Simulation summary

WO3 in No. 14, point defect Sr_W / HSE06 (remark: the host's gap is unsure) / charge-state transition level (2-/4-) referenced to the VBM 2.02 eV / charge-state transition level (2-/4-) under the CBM 1.14 eV
cubic BAs in No. 216, point defect Sb_B, total magnetic moment 1 μB for q = +1 and 0 μB for q = 0 / DD-r2SCAN / charge-state transition level (1+/0) referenced to the VBM 1.35 eV / charge-state transition level (1+/0) under the CBM 0.53 eV